First-principles data

We ran DFT-HSE06 on the (101) tetragonal ZrMnGe2 surface in P4/nmm, #129 (slab thickness = 10.4 Å) (remark: doubtful: it includes the strain energy of another functional's geometry) and found that its E_surf is 1.4 J/m².
We ran mBEEF on the (001) orthorhombic YZn2Ge2 surface in Cmcm, #63 (slab thickness = 7.9 Å) (remark: doubtful: it includes the strain energy of another functional's geometry) and found that its E_surf is 1.0 J/m².
We ran HSE03 on the (010) orthorhombic RuAl2 surface in Fddd, #70 (slab thickness = 10.0 Å) (remark: doubtful: it includes the strain energy of another functional's geometry) and found that its E_surf is 2.7 J/m².
We ran DFT-HSE06 on the (110) tetragonal Pd4NiIn5 surface in P4/mmm, #123 (slab thickness = 9.0 Å) (remark: doubtful: it includes the strain energy of another functional's geometry) and found that its E_surf is 0.9 J/m².
When the (101) tetragonal Hf3Zn2 surface in P4/mmm, #123 (slab thickness = 9.5 Å) is calculated with WC (remark: doubtful: it includes the strain energy of another functional's geometry), the E_surf is 2.3 J/m².
We ran BEEF-vdW on the (001) surface of AuBiAs in P213 (6.6 Å film) (remark: doubtful: it includes the strain energy of another functional's geometry) and found that its E_surf is 0.3 J/m².
When the (001) scheelite scandium vanadate surface (slab thickness = 5.3 Å) is calculated with DFT-r2SCAN, the E_surf is 0.7 J/m².
We ran MACE-MPA-0 (machine-learned potential) on the (010) monoclinic Mg5VO6 surface in C2/m, #12 (slab thickness = 13.4 Å) and found that its E_surf is 1.5 J/m².
When the (100) tetragonal Mg2Rh2Si surface in P4/mbm, #127 (slab thickness = 9.1 Å) is calculated with DFT-PBEsol, the E_surf is 2.0 J/m².
When the (110) tetragonal Y2HfP3 surface in I4/mmm, #139 (slab thickness = 13.6 Å) is calculated with DFT-PBEsol, the E_surf is 0.8 J/m².
When the (100) orthorhombic Ti3MoIr2 surface in Cmmm, #65 (slab thickness = 10.9 Å) is calculated with N12 (remark: doubtful: it includes the strain energy of another functional's geometry), the E_surf is 2.7 J/m².
We ran PET-OMat-S (machine-learned potential) on the (101) surface of MgZr2Ir3 in P4/mmm (12.4 Å film) and found that its E_surf is 2.0 J/m².
When the (110) surface of CaAgGa4 in C2/m (10.2 Å film) is calculated with DFT-r2SCAN (remark: doubtful: the cells may differ in a second way, such as a distortion that only some of them made, so their differences needn't come from the stated change), the E_surf is 0.7 J/m².
When the (110) monoclinic Ag2PdO2 surface in C2/m, #12 (slab thickness = 11.3 Å) is calculated with DFT (LDA) (remark: doubtful: it includes the strain energy of another functional's geometry), the E_surf is 1.7 J/m².
When the (100) surface of Sc5Si2Te2 in Cmce (14.2 Å film) is calculated with DFT-PBEsol, the E_surf is 0.5 J/m².
We ran DFT-r2SCAN on the (010) monoclinic SrVO3 surface in P2_1/m, #11 (slab thickness = 4.0 Å) and found that its E_surf is 0.7 J/m².